La5Sn2O12 (C2/m) was studied in r2SCAN, where its 5p-projected electron count per Sn site in the occupied bands equals 0.9, its Sn 5p-band center vs. EF (occupied states) equals -3.21 eV, its 2p-projected electron count per O site in the occupied bands equals 4.8 and its O 2p-band center vs. EF (occupied states) equals -1.31 eV.

Within r2SCAN+U, orthorhombic nickel platinum oxide NiPt₃O₆ (Cmmm, no. 65) is found to have a 3d-projected electron count per Ni site in the occupied bands of 8.2, a Ni 3d-band center vs. VBM (occupied states) of -4.63 eV, a 5d-projected electron count per Pt site in the occupied bands of 7.9, a Pt 5d-band center vs. VBM (occupied states) of -4.26 eV, a 2p-projected electron count per O site in the occupied bands of 4.9 and an O 2p-band center vs. VBM (occupied states) of -5.59 eV.

Within r2SCAN, monoclinic rubidium zinc phosphate (P2₁, no. 4) is found to have a 4p-projected electron count per Rb site in the occupied bands of 6.0, a Rb 4p-band center vs. VBM (occupied states) of -8.73 eV, a 3d-projected electron count per Zn site in the occupied bands of 9.9, a Zn 3d-band center vs. VBM (occupied states) of -4.00 eV, a 3p-projected electron count per P site in the occupied bands of 1.1 and a P 3p-band center vs. VBM (occupied states) of -4.95 eV.

Within r2SCAN, trigonal CsTlSeO₃ (P3̄m1, no. 164) is found to have a 4p-projected electron count per Se site in the occupied bands of 2.2, a Se 4p-band center vs. VBM (occupied states) of -4.89 eV, a 2p-projected electron count per O site in the occupied bands of 4.9 and an O 2p-band center vs. VBM (occupied states) of -2.57 eV.

Within r2SCAN, rhombohedral vanadium gallium nitride V₂GaN (R3m, no. 160) is found to have a 2p-projected electron count per N site in the occupied bands of 4.1 and a N 2p-band center vs. EF (occupied states) of -6.57 eV.

Within r2SCAN+rVV10, monoclinic CsLaGeSe₄ (P2₁, no. 4) is found to have a 5p-projected electron count per Cs site in the occupied bands of 6.0, a Cs 5p-band center vs. VBM (occupied states) of -7.83 eV, a 5d-projected electron count per La site in the occupied bands of 1.7, a 4f-projected electron count per La site in the occupied bands of 0.2, a La 4f-band center vs. VBM (occupied states) of -1.04 eV and a 4s-projected electron count per Ge site in the occupied bands of 1.2.

monoclinic K₂EuGeSe₅ (P2₁/c, no. 14) was studied in r2SCAN+rVV10, where its 3p-projected electron count per K site in the occupied bands equals 6.0, its K 3p-band center vs. VBM (occupied states) equals -15.28 eV, its 5d-projected electron count per Eu site in the occupied bands equals 1.4, its 4f-projected electron count per Eu site in the occupied bands equals 6.9, its Eu 4f-band center vs. VBM (occupied states) equals -0.11 eV and its 4s-projected electron count per Ge site in the occupied bands equals 1.3.

Within r2SCAN, hexagonal zirconium indium aluminum nitride Zr₄InAlN₂ (P6̄m2, no. 187) is found to have a 4d-projected electron count per Zr site in the occupied bands of 2.8, a Zr 4d-band center vs. EF (occupied states) of -2.74 eV, a 5s-projected electron count per In site in the occupied bands of 1.1, an In 5s-band center vs. EF (occupied states) of -5.68 eV, a 5p-projected electron count per In site in the occupied bands of 2.2 and an In 5p-band center vs. EF (occupied states) of -2.77 eV.